Calculated properties

bismuth telluride, freestanding sheet, under an in-plane biaxial strain of +1.5%; r2SCAN; energy relative to the unstrained cell 3.433 meV/atom; mean in-plane stress, positive in tension 1.059 N/m
BaSnO2 (P4mm), -1.5% biaxial strain in the (001) plane; PBE+D3; energy relative to the unstrained cell 1.889 meV/atom; mean in-plane stress, positive in tension -1.071 GPa
yttrium scandium nitride YSc₂N₃ (P3̄m1, #164), uniaxial [0001] strain of +2%, laterally clamped; PBE; energy relative to the unstrained cell 5.619 meV/atom; uniaxial stress, positive in tension 7.395 GPa
HgSnSeTe, freestanding sheet, under an in-plane biaxial strain of +1.5%; PBEsol; energy relative to the unstrained cell 1.765 meV/atom; mean in-plane stress, positive in tension 0.643 N/m
wurtzite aluminum antimonide (P6₃mc, #186), uniaxial strain ∥ [0001]: -2.25%; r2SCAN+D3(BJ); energy relative to the unstrained cell 5.499 meV/atom; uniaxial stress, positive in tension -2.592 GPa
SnGe₂Si₃N₈ (Pm, #6), +2.4% equibiaxial strain in (001); MACE-MPA-0 (machine-learned potential); energy relative to the unstrained cell 11.12 meV/atom; mean in-plane stress, positive in tension 5.743 GPa
Ti₂CN (R3̄m, #166), uniaxial [11̄00] strain of +2.4%, laterally clamped; PET-OMat-S (machine-learned potential); energy relative to the unstrained cell 8.221 meV/atom; uniaxial stress, positive in tension 10.95 GPa
ordered Ge₀.₇₅Si₀.₂₅ (P6̄m2, #187), uniaxial strain ∥ [0001]: +2%; PET-OMAD-S (machine-learned potential); energy relative to the unstrained cell 3.770 meV/atom; uniaxial stress, positive in tension 2.683 GPa
TiHfSrBaO₆ (Pmmm, #47), uniaxial strain ∥ [001]: +1.5%; MACE-MPA-0 (machine-learned potential); energy relative to the unstrained cell 2.363 meV/atom; uniaxial stress, positive in tension 3.698 GPa
cubic SrTiO3 (Pm-3m), +0.5% uniaxial strain along [111]; LDA; energy relative to the unstrained cell 0.260 meV/atom; uniaxial stress, positive in tension 1.480 GPa
GeSi3O8 (Immm), +3% biaxial strain in the (010) plane; PET-OMat-S (machine-learned potential); energy relative to the unstrained cell 30.52 meV/atom; mean in-plane stress, positive in tension 17.98 GPa
intermetallic TiRuIrAl (P4mm, #99), +2.4% equibiaxial strain in (110); MACE-MPA-0 (machine-learned potential); energy relative to the unstrained cell 20.47 meV/atom; mean in-plane stress, positive in tension 9.025 GPa